First-principles data

Crystal; System; Functional; Remark; Entropy change of the reaction at 298 K and 1 bar [J/(mol K)]; ZPE contribution to the enthalpy of reaction [kJ mol⁻¹]
gas-phase ligand exchange between SiH2Cl2 and Zn(C2H5)2 to form SiH2ClCH2CH3 and Zn(C2H5)Cl; -; ωB97X-D3(BJ); -; 2.1; 3.0
reaction MoOCl3(g) + SiHCl3(g) → MoO(SiCl3)Cl2(g) + HCl(g); -; ωB97X-D3(BJ); -; -27.9; -5.7
gas-phase ligand exchange between TaI5 and AlH3 to form TaHI4 and AlH2I; -; ωB97X-D3(BJ); -; 29.8; 6.9
reaction RuCl2(CO)3(g) + Si2H6(g) → Ru(SiH3)Cl(CO)3(g) + SiH3Cl(g); -; ωB97X-D3(BJ); -; 1.0; 3.4
the gas-phase ligand exchange WCl6 + Zn(C2H5)2 → W(C2H5)Cl5 + Zn(C2H5)Cl; -; ωB97X-D3(BJ); -; 16.8; 2.5
gas-phase protolysis RuCp2 + HI → RuCpI + CpH; -; ωB97X-D3(BJ); -; 81.7; 7.7
the gas-phase reaction Si(CH3)3(NHSi(CH3)3) + cyclo[CH2SiH2CH2SiH2] → Si(CH3)3(CH2SiH2CH2SiH2NHSi(CH3)3); "second reactant: a molecular model of a carbosilane ring of two Si; surface modeled: a low-k organosilicate"; ωB97X-D3(BJ); -; -170.0; 8.2
the gas-phase protolysis ZrF4 + HCl → ZrClF3 + HF; -; ωB97X-D3(BJ); -; 9.6; 4.6
gas-phase reaction Hf(N(CH3)2)3Cp + SiH3NHSiH3 → Hf(N(SiH3)2)(N(CH3)2)2Cp + HN(CH3)2; "second reactant: a molecular model of an imide bridge; surface modeled: silicon nitride"; ωB97X-D3(BJ); -; -32.2; 7.8
gas-phase oxygen transfer Ru(PhEt) + N2O → RuO(PhEt) + N2; PhEt: ethylbenzene; ωB97X-D3(BJ) (ωB97X-V for some structures); -; -13.2; -0.7
gas-phase ligand exchange Al(CH3CH(CH3)O)(CH3)2 + Zn(C2H5)2 → Al(CH3CH(CH3)O)(C2H5)(CH3) + Zn(C2H5)(CH3); -; ωB97X-D3(BJ); -; -1.7; -0.2
oxidative addition Ru(tmm)(CO)2(g) + NH3(g) → RuH(NH2)(tmm)(CO)2(g); tmm: trimethylenemethane; ωB97X-D3(BJ); a species has a lower, rearranged form; -146.1; 0.0
abstraction reaction SiH2I2 + CH3 → SiH2I + CH3I in the gas phase; -; ωB97X-D3(BJ); -; 15.0; 10.9
gas-phase ligand exchange between MoBr4 and AlH(CH3)2 to form MoHBr3 and Al(CH3)2Br; -; ωB97X-D3(BJ); -; 18.6; 2.6
gas-phase ligand exchange Al(N(CH3)2)3 + Al(CH3)3 → Al(N(CH3)2)2(CH3) + Al(N(CH3)2)(CH3)2; -; ωB97X-D3(BJ); -; 17.9; 2.8
gas-phase ligand exchange Sc(N(CH3)2)3 + AlH3 → ScH(N(CH3)2)2 + AlH2(N(CH3)2); -; ωB97X-D3(BJ); -; 17.1; 4.1
gas-phase abstraction Si(CH3)3(N(CH3)2) + CH3 → Si(CH3)3(N(CH2)(CH3)) + CH4; -; ωB97X-D3(BJ); -; 1.1; 3.8
the gas-phase abstraction MoO2I2 + SiH3 → MoO2I + SiH3I; -; ωB97X-D3(BJ); -; 20.6; 6.8
gas-phase oxidative addition IrCp(CO) + HCl → IrHCpCl(CO); -; ωB97X-D3(BJ); -; -157.8; 12.4
gas-phase ligand exchange between SnCl2 and Zn(C2H5)2 to form Sn(C2H5)Cl and Zn(C2H5)Cl; -; ωB97X-D3(BJ); -; 4.3; 1.4
gas-phase reaction MoCp2 + SiH3OH → MoH(OSiH3)Cp2; "second reactant: a molecular model of a lone silanol, in its smallest model; surface modeled: silica"; ωB97X-D3(BJ); -; -205.1; 10.2
gas-phase reaction Al(CH3CH(CH3)O)(CH3)2 + SiF(OH)(OSiH3)2 → Al(OSiF(OSiH3)2)(CH3CH(CH3)O)(CH3) + CH4; "second reactant: a molecular model of a silanol beside a fluoride; surface modeled: silica"; ωB97X-D3(BJ); the new group bends back onto the metal, which a surface may not allow; -118.5; 8.2
gas-phase ligand exchange between GaF3 and AlCl3 to form GaClF2 and AlCl2F; -; ωB97X-D3(BJ); -; 17.6; 0.4
gas-phase protolysis Pt(MeCp)(CH3)3 + H2O2 → Pt(MeCp)(CH3)2(OOH) + CH4; -; ωB97X-D3(BJ); -; -36.1; -2.6
gas-phase reaction MoO2Br2 + SiH3NHSiH3 → MoO2(N(SiH3)2)Br + HBr; "second reactant: a molecular model of an imide bridge; surface modeled: silicon nitride"; ωB97X-D3(BJ); -; -25.5; -10.5
the gas-phase oxidative addition Ir(C2H4)(acac) + HCl → IrH(C2H4)(acac)Cl; acac: acetylacetonate; ωB97X-D3(BJ); -; -147.6; 11.7
gas-phase abstraction Pt(acac)2 + OH → Pt(CH3C(O)CHC(CH2)O)(acac) + H2O; acac: acetylacetonate; ωB97X-D3(BJ); -; 13.5; -1.5
the gas-phase ligand exchange MoOCl4 + Al(C2H5)3 → MoO(C2H5)Cl3 + Al(C2H5)2Cl; -; ωB97X-D3(BJ); -; 5.4; 5.5
the gas-phase protolysis NbBr5 + N2H4 → Nb(NH2NH)Br4 + HBr; -; ωB97X-D3(BJ); -; -22.2; -9.5
gas-phase ligand exchange between SiCl4 and BH3 to form SiHCl3 and BH2Cl; -; ωB97X-D3(BJ); -; 29.0; 4.9
gas-phase ligand exchange between SiBr4 and Si2H6 to form SiHBr3 and SiH3SiH2Br; -; ωB97X-D3(BJ); -; 31.5; 3.9
gas-phase ligand exchange Ru(Me-amd)2(CO)2 + BH3 → RuH(Me-amd)(CO)2 + BH2N(C(CH3)(NCH3))(CH3); Me-amd: N,N'-dimethylacetamidinate; ωB97X-D3(BJ) (ωB97X-V for some structures); -; 48.6; 9.5